Computed values

With r2SCAN, against HSE06's band edges, we obtain for a beryllium atom occupying a boron lattice site in NiB$_{32}$As$_{32}$ (P$\bar{4}$3m, cubic) an acceptor transition level relative to the valence band maximum of 0.30 eV and a deepest defect level measured from the nearest band edge of 0.30 eV.
Calculations on Zn on Al's site in CsAlTe2 (C2/c) with r2SCAN+rVV10, against HSE06's band edges yield an acceptor transition level relative to the valence band maximum of 0.77 eV and a deepest defect level measured from the nearest band edge of 0.77 eV.
With r2SCAN, against HSE06's band edges, we obtain for Al on Ti's site in Pb3LaRhTi3O12 (R3) an acceptor transition level relative to the valence band maximum of 0.35 eV, a deepest defect level measured from the nearest band edge of 0.35 eV and a classical carrier capture barrier ΔE$_b$ of 2.53 eV.
With a hydrogen-like model (on r2SCAN's band mass), we obtain for a calcium atom occupying a lanthanum lattice site in La$_2$O$_2$Te (I4/mmm, tetragonal) (remark: a hydrogen-like estimate) an acceptor transition level relative to the valence band maximum of 0.02 eV and a deepest defect level measured from the nearest band edge of 0.02 eV.
With r2SCAN+rVV10, against HSE06's band edges, we obtain for a phosphorus atom occupying a sulfur lattice site in Hf$_3$Zr$_3$W$_4$N$_6$S$_8$Br$_4$F$_2$ (P3, trigonal) an acceptor transition level relative to the valence band maximum of 0.28 eV, a deepest defect level measured from the nearest band edge of 0.28 eV, an acceptor PL peak energy of 1.52 eV and a classical carrier capture barrier ΔE$_b$ of 4.77 eV.
Calculations on an oxygen monovacancy in Th$_2$ZrO$_6$ (C2/c, monoclinic) with r2SCAN, against HSE06's band edges yield an acceptor transition level relative to the valence band maximum of 5.01 eV.
With a hydrogen-like model (on r2SCAN's band mass), we obtain for a copper monovacancy in Ba$_3$Sr$_6$Mg$_6$Cu$_6$As$_4$P$_8$ (C2/m, monoclinic) (remark: a hydrogen-like estimate) an acceptor transition level relative to the valence band maximum of 0.02 eV and a deepest defect level measured from the nearest band edge of 0.02 eV.
With r2SCAN, against HSE06's band edges, we obtain for the hydrogen interstitial in orthorhombic Al$_2$Mo$_3$O$_{12}$ an acceptor transition level relative to the valence band maximum of 4.77 eV and a defect formation energy of the +1 hydrogen interstitial at the valence band edge with respect to gaseous H$_2$ of -2.19 eV.
Calculations on P on S's site in CdZn2BeS4 (Pmn21) with r2SCAN, against HSE06's band edges yield an acceptor transition level relative to the valence band maximum of 1.25 eV, a deepest defect level measured from the nearest band edge of 1.25 eV, an acceptor PL peak energy of 1.93 eV and a classical carrier capture barrier ΔE$_b$ of 2.54 eV.
With r2SCAN, against HSE06's band edges, we obtain for an arsenic atom occupying a selenium lattice site in SrCuMgGaSe$_4$ (I$\bar{4}$, tetragonal) an acceptor transition level relative to the valence band maximum of 0.80 eV, a deepest defect level measured from the nearest band edge of 0.80 eV, an acceptor PL peak energy of 0.74 eV and a classical carrier capture barrier ΔE$_b$ of 0.41 eV.
With a hydrogen-like model (on r2SCAN+rVV10's band mass), we obtain for a lithium atom occupying a zinc lattice site in CdZn$_2$O$_3$ (R3m, rhombohedral) (remark: a hydrogen-like estimate) an acceptor transition level relative to the valence band maximum of 0.18 eV and a deepest defect level measured from the nearest band edge of 0.18 eV.
Calculations on interstitial Ne in MgBeAl3BO8 (Pmn21) with r2SCAN, against HSE06's band edges yield an acceptor transition level relative to the valence band maximum of 8.13 eV.
Calculations on a phosphorus atom occupying a selenium lattice site in Be$_3$Se$_2$S (Cmc2$_1$, orthorhombic) with r2SCAN+rVV10, against HSE06's band edges yield an acceptor transition level relative to the valence band maximum of 0.91 eV, a deepest defect level measured from the nearest band edge of 0.91 eV, a defect emission peak energy of 2.85 eV and a classical carrier capture barrier ΔE$_b$ of 4.29 eV.
With r2SCAN+rVV10, against HSE06's band edges, we obtain for an arsenic atom occupying a selenium lattice site in Ge(SO$_3$)(SeO$_3$) (P2$_1$3, cubic) an acceptor transition level relative to the valence band maximum of 2.44 eV and a deepest defect level measured from the nearest band edge of 2.34 eV.
With a hydrogen-like model (on r2SCAN's band mass), we obtain for a sodium atom occupying a calcium lattice site in Ca$_3$SnTe$_4$ (Cmmm, orthorhombic) (remark: a hydrogen-like estimate) an acceptor transition level relative to the valence band maximum of 0.03 eV and a deepest defect level measured from the nearest band edge of 0.03 eV.
Calculations on a nitrogen atom occupying an oxygen lattice site in ScSbO$_3$ (R3m, rhombohedral) with r2SCAN, against HSE06's band edges yield an acceptor transition level relative to the valence band maximum of 1.89 eV and a depth of the deepest N level of 1.89 eV.